DFT results

DD-PBE0 on HSE06 geometries predicts that Ru on Ge's site in diamond-cubic Ge [Fd-3m] (at the measured lattice, charge -1, spin 1/2, about C3v symmetry, nucleus: Ge with 4 Ge at 2.44 to 2.45 Å, 7.94 Å from the atom with the most spin, mean of 3 alike) (remark: sensitive to the k-mesh; rough, as it's sensitive to the k-mesh; the isotropic part lacks core polarization) has an isotropic ⁷³Ge hyperfine coupling a of -14.9 MHz and an axial ⁷³Ge hyperfine coupling b (A∥ = a + 2b) of -0.34 MHz. HSE06 predicts that the vacancy-Si pair (V_Ge–Si_Ge) in rutile GeO2 [P4_2/mnm, tetragonal] (charge -3, spin 1/2, about C1 symmetry, nucleus: Ge with 6 O at 1.86 to 1.91 Å, 4.37 Å from the atom with the most spin) (remark: the isotropic part lacks core polarization) has an isotropic ⁷³Ge hyperfine coupling a of 0.72 MHz and an axial ⁷³Ge hyperfine coupling b (A∥ = a + 2b) of -0.03 MHz. DD-PBE0 on HSE06 geometries predicts that a substitutional W impurity at the Si site in zinc blende SiGe [F-43m, cubic] (an ordered alloy, charge 0, spin 1, about Td symmetry, nucleus: Ge with 3 Si at 2.40 Å and 1 W at 2.49 Å, 2.49 Å from the atom with the most spin, mean of 4 alike) (remark: the isotropic part lacks core polarization) has an isotropic ⁷³Ge hyperfine coupling a of 13.0 MHz and an axial ⁷³Ge hyperfine coupling b (A∥ = a + 2b) of 0.61 MHz.